crystal & space group & system & functional & remark & result \\
\hline
a-In-Zn-O (cation ratio In:Zn = 5:1) & - & O atom (bonded to 2 In and 2 Zn at 1.99 to 2.19 Å), undefected host, quenched structure no. 3 & HSE06 on r2SCAN geometries & such values missed their lab check; a learned potential made the glass & ¹⁷O QCC (C_Q) 1.30 MHz \\
MgO & Fm-3m & F on O's site next to Ti on Mg's site, charge +1, spin 1, about C4v symmetry, nucleus: Ti with 5 O at 2.13 to 2.16 Å and 1 F at 2.24 Å, part of the defect and with the most spin & DD-PBE0 on HSE06 geometries & transition-metal guests' couplings missed their lab check; the orbital term is left out, and may be large & ⁴⁷Ti anisotropic hyperfine coupling b (A∥ = a + 2b) -7.66 MHz \\
surface reaction cyclo[CCCCHCH]* → CCHCHCC* over the Si/Ti-terminated (0001) plane of Ti$_5$Si$_3$ & - & - & harmonic transition-state theory on RPBE//rev-vdW-DF2 & the program warned about an electronic state & log10 of the rate constant of the forward reaction in s⁻¹ at 200 °C -0.5; log10 of the rate constant of the forward reaction in s⁻¹ at 300 °C 1.9; log10 of the rate constant of the forward reaction in s⁻¹ at 400 °C 3.7; lg(k$_{rev}$/s⁻¹) at 300 °C 8.9 \\
bare α-MoO3(010) & - & ligand transfer O* + WOF4 → O-WOF3* + F*, which hands F to a top Mo atom (originally bonded to 6 O), 1.29 nm² cell & r2SCAN+rVV10 & the slab may be too thin & net Bader charge on the reacting Mo atom at the saddle point 2.89 e; net Bader charge on the reacting O atom at the saddle point -1.01 e; net Bader charge on the reacting W atom at the saddle point 3.19 e; net Bader charge on the reacting F atom at the saddle point -0.66 e \\
first intermediate in the aqueous cleavage of the Si-F bond of Si(OH)3-F by water & - & 6 further explicit waters, in pure water, associative path; at this point: adduct & B3LYP-D4/C-PCM & - & Si–F distance to the leaving group 1.713 angstrom \\
ordered Mg$_{0.75}$Cd$_{0.25}$Te & P$\bar{4}$3m, no. 215 & Ta interstitial, alloy with ordered site occupancies, growth conditions best suited to forming the defect, μ_Ta − μ_Ta(elemental) = 0 eV & r2SCAN+rVV10 with HSE06 band edges & a lower state may be missing; not checked against measurements & defect formation energy of the +2 charge state for E$_F$ at the valence band edge 0.96 eV; defect formation energy of the +1 charge state for E$_F$ at the valence band edge 2.76 eV; defect formation energy of the 0 charge state for E$_F$ at the valence band edge 5.24 eV; defect formation energy of the -1 charge state for E$_F$ at the valence band edge 7.81 eV; defect formation energy of the -2 charge state for E$_F$ at the valence band edge 10.93 eV; formation energy (E$_F$ = E$_g$/2) 3.72 eV \\
Si–N bond cleavage in the silicon nitride cluster model Si(NHSiH$_3$)$_2$(NH$_2$)-NHSiH$_3$ by HF with H$_3$PO$_4$ in aqueous solution & - & 3 additional explicit water molecules, 1 M preassociated etchant, associative pathway & r2SCAN-D4/SMD//B3LYP-D4 & this method missed its lab check; the change with temperature is unreliable; ωB97M-V's Si-N barriers are far below those from measured etch rates & log10 of the per-bond transition state theory rate in s⁻¹ at 80 °C with 1 M preformed etchant complex 7.6; log10 of the per-bond transition state theory rate in s⁻¹ at 160 °C with 1 M preformed etchant complex 7.3 \\
CH$_3$CH$_2$CH$_2$(a) → CH$_3$CH$_2$CH(a) + H(a) on the Si-terminated (110) face of Mo$_5$Si$_3$ & - & - & r2SCAN+rVV10//rev-vdW-DF2 & the same calculation in rev-vdW-DF2 missed its lab check; the barrier may be too low, as DFT didn't follow the whole path & activation energy (E$_a$) relative to the adsorbed reactant state 0.85 eV \\
wurtzite gallium nitride & P6$_3$mc, no. 186 & F replacing N neighboring Li replacing Ga, charge +1, spin 1/2, about Cs symmetry, nucleus: Ga with 4 N at 1.92 to 1.96 Å, 1.95 Å from the atom with the most spin, mean of 2 alike & hybrid DFT (HSE06) & - & C$_Q$(⁶⁹Ga) 16.0 MHz; asymmetry parameter of the electric-field-gradient (EFG) tensor 0.39; Voronoi atomic spin population ρ -0.006 electrons; l = 0 projected spin population in the atom's PAW sphere -0.005 electrons; local p-channel spin population (PAW-sphere projection) -0.011 electrons; N$_d$↑ − N$_d$↓ in the atom's PAW sphere 0.008 electrons \\
adsorbed HCl on tetragonal WSi$_2$(112) (Si termination, 12.1 F/nm² preadsorbed) & - & lateral cell area: 1.24 nm² & r2SCAN+rVV10//rev-vdW-DF2 & the same calculation in rev-vdW-DF2 missed its lab check on clean surfaces; the surface itself rearranges; the layer has a lower arrangement that the search missed; the search may have missed a lower arrangement of the layer; may include a further rebuilding of the surface & chemisorption or physisorption energy (negative if bound) -0.30 eV; E$_{ads}$ − E$_{ads}$(clean surface), positive if weaker -0.01 eV \\
(100) surface of Si$_{0.5}$Ge$_{0.5}$ whose dimers each carry OH on silicon and H on germanium, on alternate sides of the row & - & etch step (*GeH)(*Si)2Si(OH) + HCl(g) → (*GeH)(*Si)2SiCl + H2O(g) (HCl replacing OH), Si site, nearest neighbors before the step: O 1.66 Å, Si 2.35 Å, Si 2.36 Å, Ge 2.47 Å, bond broken: 1.66 Å, cell area: 1.22 nm² & HSE06-D3(BJ)//r2SCAN+rVV10 & r2SCAN+rVV10 missed its lab check on barriers; one random arrangement of the alloy & E$_a$ (from the adsorbed state) 0.79 eV; barrier height relative to the separated reactants 0.32 eV; reverse barrier from the adsorbed products 1.02 eV \\
alpha-alumina & - & Mg replacing Al neighboring Si replacing Al, charge +1, spin 1/2, about C1 symmetry, nucleus: Al with 6 O at 1.85 to 1.95 Å, 1.94 Å from the atom with the most spin & r2SCAN on HSE06 geometries & the isotropic part lacks core polarization & a$_{iso}$(²⁷Al) -13.9 MHz; axial part b of the aluminum-27 hyperfine interaction (A∥ = A$_{iso}$ + 2b) 0.67 MHz \\
interstitial C near the interface of SiO2 on the polar faces of 4H-SiC (model 3) & - & 1.9 Å into the 4H-SiC from interface 1, the Si face, (0001), of 4H-SiC against SiO2, bonded to 1 C + 2 Si at charge +2, bonded to 4 Si at charge -2 & DFT (r2SCAN) & one site in one model; shallow levels aren't counted; the defect moves or rebonds away from this site; its depth differs with its charge & favoured charge state with the Fermi energy at the 4H-SiC VBM 2 e; equilibrium charge state at E$_F$ = E$_C$ in 4H-SiC -2 e \\
IGZO & P2/m, no. 10 & Ga antisite on the Zn site neighboring an O self-interstitial, ordered cations, spin moment of 0 μB in the +1 charge state and 1 μB in the 0 charge state, with the +1 state in a metastable geometry & DD-r2SCAN & a lower electronic state was found; one charge is never the lowest (negative U); the pair isn't bound at some charges; from an extrapolated curve; such values missed their lab check & energy released on relaxing charge state 0 from the equilibrium geometry of charge state +1 to its own 4.62 eV \\
hydroxylated (010) surface of β-Ga$_2$O$_3$ with OH densities of 5.8 nm⁻² (terminal) and 5.8 nm⁻² (bridging) & - & surface O atom (bonded to H and Ga, and to Ti of the adsorbate; accepting an H bond from O, donating an H bond to O; 0.6 Å below the adsorbate-free surface's top heavy atom) beside the adsorbed product of the step O-H* + Ti(NMe2)4 → O-Ti(NMe2)3* + HNMe2, at a coverage of 0.73/nm² & PBEsol ΔSCF on r2SCAN+rVV10 geometries & its lab check passed, but had no case like this; the product may have lower forms & O 1s BE (vs. E$_{vac}$ of the adsorbate-free surface, one-point calibration to experiment) 536.38 eV; O 1s BE shift from the substrate signal 0.61 eV \\
ordered Hf$_{0.5}$Zr$_{0.5}$O$_2$ & Pc, no. 7 & N replacing O neighboring Ta replacing Hf, polar orthorhombic phase, Hf and Zr in alternate (001) planes, charge -1, spin 1/2, on the O site with 2 Hf and 2 Zr at a mean 2.19 Å, about C1 symmetry, nucleus: N with 1 Ta at 2.03 Å, 2 Zr at 2.09 to 2.19 Å and 1 Hf at 2.21 Å, part of the defect, 2.03 Å from the atom with the most spin & r2SCAN on HSE06 geometries & - & C$_Q$(¹⁴N) 0.84 MHz; Voronoi atomic spin population ρ 0.015 electrons \\
surface reaction Rh(acac)2(ads) → Rh(acac)(ads) + acac(ads) on Rh(100) & - & acac: acetylacetonate & harmonic transition-state theory on RPBE//rev-vdW-DF2 & DFT didn't follow the whole path & log10 of the rate constant of the forward reaction in s⁻¹ at 200 °C 9.5; log10 of the rate constant of the forward reaction in s⁻¹ at 300 °C 10.3; log10 of the rate constant of the forward reaction in s⁻¹ at 400 °C 10.9; log10(k$_{rev}$/s⁻¹) at 300 °C, per site at unit coverages 5.7 \\
vapor-phase ligand metathesis of WH$_2$Br$_3$ with AlH$_3$ giving WH$_3$Br$_2$ and AlH$_2$Br & - & - & transition-state theory with Eckart tunneling on PW6B95-D3(BJ)//ωB97X-D3(BJ) & not checked against measurements; in ωB97M-V at 300 °C it's limited by collisions, so only an upper bound; overstated, as the saddle lies below the reactants; the pair may be trapped as a complex; strong spin-orbit coupling is left out & log₁₀[k$_∞$(100 °C)/(cm³ molec⁻¹ s⁻¹)] -9.4; log₁₀[k$_∞$(200 °C)/(cm³ molec⁻¹ s⁻¹)] -9.3; log₁₀[k$_∞$(300 °C)/(cm³ molec⁻¹ s⁻¹)] -9.3; log₁₀[k$_∞$(400 °C)/(cm³ molec⁻¹ s⁻¹)] -9.3 \\
low-cristobalite SiO$_2$(101) (single-silanol coverage: 4.9 nm⁻²) & - & band of the bend of OH bonded to Ta (mixed with the torsion of OH bonded to Ta; Ta-O stretch of OH bonded to Ta; the highest in wavenumber of 3 such; one mode per cell) at the reacting site before the step Ta-O-H* + HfCl4 → Ta-O-HfCl3* + HCl (earlier: TaCl5 binds at O-H and loses Cl as HCl, then H2O replaces the grafted group's Cl with OH, releasing HCl (four times)), A$_{cell}$ = 1.6 nm² & r2SCAN+rVV10 & such values missed their lab check in r2SCAN+rVV10 & harmonic vibrational wavenumber ν̃ 807 1/cm \\
Al2SbAs & P-4m2 & In on Al's site, an ordered alloy, with the pure elements as reservoirs & rev-vdW-DF2 with HSE06 band edges & not checked against measurements & formation energy (E$_F$ = E$_g$/2) 0.56 eV; ground-state defect charge for E$_F$ − E$_V$ = E$_g$/2 0.00 e \\
diamond(111), with one H on each top C atom, after adsorbing 4.6 H per nm² & - & removal of one surface atom as CH4(g), A = 0.88 nm² per surface cell & RPBE//r2SCAN+rVV10 & not checked against measurements; a rebuilt layer, which a real surface needn't reach; an upper bound & minimum removal energy over the sites sampled, any ligands coming from the surface 1.39 eV \\
aqueous Mo-O scission with HF$_2$⁻ as the etching species (MoO$_2$(OH)-OMoO$_2$OH cluster for MoO$_3$) & - & 3 additional explicit H₂O, etchant at 1 mol L⁻¹, path starting with binding of the new group at the metal center & LC-ωPBE-D3(BJ)/SMD//B3LYP-D4 & this method missed its lab check; includes the metal's uptake of water; the metal may hold too few waters; forms with a further bridge, which can be much lower, were left out & free energy of the product complex with respect to the isolated reactants at 25 °C -32.4 kJ/mol \\
dinickel silicide & Pnma, no. 62 & vacancy-mediated Be diffusion, substitutional on the Ni site, paired with a Ni vacancy, b < a < c setting, chemical potentials limited by the elemental phases or spontaneous vacancy formation, competing compounds neglected & optB86b-vdW on r2SCAN geometries & the same calculation in r2SCAN missed its lab check; diffusion in real samples may be far faster & Q with thermal equilibrium vacancies (Ni-rich limit) 2.16 eV; Q with thermal equilibrium vacancies (Si-rich limit) 1.35 eV \\
interstitial oxygen near the interface between SiO$_2$ and Si(111) & - & 6.2 Å inside a-SiO$_2$ from interface 1, Si coordination number 2 (q = 0) and 2 (q = -2) & DFT (r2SCAN) & one site in one model; one charge is only metastable; includes a wider rearrangement of the stack; the defect moves or rebonds away from this site; not converged with the cell's size; its depth differs with its charge; the same calculation in HSE06 missed its lab check & (0/-2) charge transition level above the Si VBM -0.05 eV \\
copper dialuminide & I4/mcm, no. 140 & interstitial C paired with Mn substituting for Cu, θ-phase, 96 lattice sites per supercell, pair distance 5.69 Å, sharing no host neighbours, C sitting next to 4 Al atoms & DFT (r2SCAN) & - & excess relaxation volume of the pair over the two separated defects combined 0.1 Å3; largest displacement among the host lattice atoms 0.17 angstrom; q$_{Bader}$(Mn) -1.90 e; minimum Mn-Cu distance 2.40 angstrom; displacement of Mn from the ideal lattice site 0.04 angstrom; q$_{Bader}$(C) -2.63 e \\
gaseous HfCp(OMe) & - & name: (cyclopentadienyl)(methoxo)hafnium & binary-encounter-Bethe (BEB) theory on G0W0 levels//ωB97X-D3(BJ) & not checked against measurements; spin-contaminated & Maxwellian electron-impact ionization rate coefficient at T$_e$ = 2 eV 3e-15 m³/s; Maxwellian electron-impact ionization rate coefficient at T$_e$ = 3 eV 1.3e-14 m³/s; Maxwellian electron-impact ionization rate coefficient at T$_e$ = 5 eV 5.3e-14 m³/s; Maxwellian electron-impact ionization rate coefficient at T$_e$ = 10 eV 2e-13 m³/s \\
non-crystalline In–Ga–Zn oxide with [In]:[Ga]:[Zn] = 1:2:1 & - & O atom (bonded to 2 In and 1 Ga; 3.90 Å from the defect) at interstitial H (charge +1; as a hydroxyl; nearest metals Ga at 2.5 Å, Zn at 2.5 Å, Zn at 2.6 Å, In at 2.8 Å and Ga at 3.0 Å) & HSE06 on r2SCAN geometries & such values missed their lab check; a learned potential made the glass & ¹⁷O QCC (C_Q) 5.57 MHz \\
a free-standing (111) film of 6 cation layers cut from polar orthorhombic (Pca21) HfO2 & - & polar axis c, with 1 × (OH⁻ added on the positive face and H⁺ added on the negative face), doped with 1 Ti for Hf per 45 Å² cell, dopants in the outermost cation layer at the polarization's positive face & r2SCAN+rVV10 & not checked against measurements; sensitive to the arrangement of H; the k-mesh can miss a band edge & ionization energy at the positive polar face 6.59 eV; IP (P⁻ surface) 6.01 eV; EA (positive polar face) 3.38 eV; depth of the conduction band minimum below the vacuum level of the negative polar face 2.80 eV; calculated electronic band gap (counting any surface states) 3.2 eV \\
Ti-for-Cu substitution at the coincidence-site-lattice interface of θ-CuAl$_2$(001) (Al-terminated) and α-quartz SiO$_2$(0001) (O-terminated) & - & one solute per 1.08 nm² of interface, lattice-matched at 3:5 surface cells with a 15° twist, mismatch strain of 3.5% and -0.4% taken up by SiO$_2$ & RPBE & not checked against measurements; an idealized interface, with no sites tried inside the SiO2; the partner has distorted & ΔE$_{seg}$ for the lowest-energy segregation site, bulk CuAl$_2$ substitutional reference (negative = attractive) -0.77 eV \\
monoclinic zirconia & - & Al replacing Zr neighboring N replacing O, charge +3, spin 1/2, on the O site with 3 Zr at a mean 2.09 Å, about C1 symmetry, nucleus: O with 1 N at 1.30 Å and 2 Zr at 2.18 to 2.40 Å, 1.3 Å from the atom with the most spin & PBEsol on HSE06 geometries & - & isotropic part of the ¹⁷O hyperfine tensor -10.6 MHz; ¹⁷O anisotropic hfi parameter (A∥ − a)/2 -39.8 MHz; nuclear quadrupole coupling constant of ¹⁷O -10.8 MHz; Voronoi atomic spin population ρ 0.238 electrons \\
bare cubic TaN(100), distorted & - & surface Ta atom (bonded to 5 N, and to N of the adsorbate; 0.5 Å below the adsorbate-free surface's top heavy atom; one of 3 alike) beside intact adsorbed Hf(NMe2)4, coverage 0.65 per nm² & RPBE ΔSCF on r2SCAN+rVV10 geometries & its lab check passed, but had no case like this; the thin slab distorts; the surface is metastable, as it has a lower form; the slab is probably too thin, so it may be 0.4 eV off; its calibration, in a metal, may not carry over & BE(Ta 4f7/2) relative to the Fermi edge with single-line experimental calibration 23.77 eV \\
Hf(NEtMe)4 adsorbed on fluorinated rutile SnO2(110), with 4.7 terminal F and 4.7 bridging F per nm² & - & coverage 0.58 per nm², intact & r2SCAN+rVV10 & a lower structure may have been missed; at best metastable, as a reacted form is lower in r2SCAN+rVV10 & d$_{min}$(Hf_ads-F_surf) 2.15 angstrom; maximum change in Hf–N bond length upon adsorption 0.235 angstrom; maximum change in C–N bond length upon adsorption 0.022 angstrom; maximum change in C–H bond length upon adsorption -0.015 angstrom \\